{"compound": "Sr2Cu3ZnSb4", "space_group": "P-4m2", "method": "DFT (r2SCAN)", "modulus of the zinc nuclear quadrupole coupling e²Qq/h [MHz]": 3.73, "frequency of the uppermost Zn NQR line [MHz]": 1.12}
{"compound": "orthorhombic strontium cerate", "method": "DFT (r2SCAN)", "⟨q_Bader⟩(Sr) [e]": 1.61, "⟨q_Bader⟩(Ce) [e]": 2.32, "⟨q_Bader⟩(O) [e]": -1.31}
{"compound": "SnZnAgSc", "space_group": "Pmmm", "method": "DFT (r2SCAN)", "N(EF) with SOC [per eV per atom]": 0.48}
{"compound": "Pd₂YGeSi", "space_group": "P4/nmm", "method": "DFT (r2SCAN)", "shortest Pd–Si distance [Å]": 2.35, "shortest Pd–Ge distance [Å]": 2.54, "shortest Y–Pd distance [Å]": 3.16}
{"compound": "C₈H₁₁Cl₂N₃O₄", "space_group": "P1̄", "method": "r2SCAN+rVV10", "N 2p PDOS per atom integrated over occupied states": 3.9, "VBM-referenced center of mass of the occupied N 2p partial DOS [eV]": -5.01, "Cl 3p PDOS per atom integrated over occupied states": 5.1, "VBM-referenced center of mass of the occupied Cl 3p partial DOS [eV]": -2.77}
{"compound": "In₈Pd₂Ni₃", "space_group": "Cmmm", "method": "DFT (r2SCAN)", "In 5p PDOS per atom integrated over occupied states": 2.1, "centroid of the occupied In 5p PDOS (EF = 0) [eV]": -3.56}
{"compound": "MnCa₃N₃", "space_group": "Cmcm", "method": "DFT (r2SCAN)", "elastic constant C44 [GPa]": 55.0, "elastic constant C55 [GPa]": 44.6, "elastic constant C66 [GPa]": 51.6}
{"compound": "NbS₄", "space_group": "C2/c", "method": "r2SCAN+rVV10", "elastic constant C46 [GPa]": -4.2}
{"compound": "Al₂CoHf₆", "space_group": "P6̄2m", "method": "DFT (r2SCAN)", "CIELAB lightness L*": 76, "color coordinate a*": -2, "b* coordinate in CIELAB colour space": 1, "CIELAB chroma C*": 2}
{"compound": "marokite (Mn₂CaO₄)", "method": "r2SCAN+SOC", "anisotropy constant K [MJ/m³]": 0.62, "magnetic anisotropy energy (MAE) [meV per magnetic atom]": 0.15}
{"compound": "Cu₂AgLaF₈", "space_group": "I4̄", "method": "DFT (r2SCAN)", "basal-plane hole effective mass [mₑ]": 5.6}
{"compound": "InCuHo", "space_group": "P6̄2m", "method": "DFT (r2SCAN)", "(ρλ)_max (worst transport axis) [×10⁻¹⁶ Ω m²]": 40.1}
{"compound": "Ac₂SI₂", "space_group": "R3̄m", "method": "hybrid DFT (HSE06)", "calculated band gap including spin-orbit coupling [eV]": 0.00}
{"compound": "PdCr2Te6", "space_group": "P-31m", "method": "r2SCAN+rVV10", "remark": "metallic, and in good metals electrons carry most of the heat", "Pugh's ductility index (B/G)": 3.16, "speed of sound (longitudinal) [km s⁻¹]": 2.80, "transverse sound velocity [km s⁻¹]": 1.32, "mean sound velocity vm [km s⁻¹]": 1.49, "Debye temperature (ΘD) [K]": 150, "minimal lattice thermal conductivity (k_min) [W/(m K)]": 0.35}
{"compound": "Sn₂CrHf₆", "space_group": "P6̄2m", "method": "DFT (r2SCAN)", "N(EF) with SOC [per eV per atom]": 0.65}
{"compound": "GaYTl₂Br₆", "space_group": "R3", "method": "hybrid DFT (HSE06)", "calculated band gap [eV]": 3.63}